Calculated properties

* Ti3Rh6Fe2Co [C2/m, monoclinic]: r2SCAN average DOS within approximately ±0.4 eV of the Fermi level 0.560 states/eV per atom, spin polarization ratio near the Fermi energy -61.56 %, max. atomic spin moment ms 3.367 μB
* ZnSnGePAs [P1]: optB86b-vdW average DOS within approximately ±0.2 eV of the Fermi level 0.042 states/eV per atom